{"formula": "ordered In1.5Ga0.5O3", "sg": "R3", "case": "+1.5% biaxial strain in the (0001) plane", "xc": "GGA-PBEsol", "strain perpendicular to the (0001) plane [%]": -1.444}
{"formula": "Mo2CoNiP2", "sg": "P-62m", "case": "at 6 GPa", "xc": "GGA-PBE", "near-Fermi-level density of states (DOS, window half-width ≈ 0.4 eV) [states/eV per atom]": 0.616}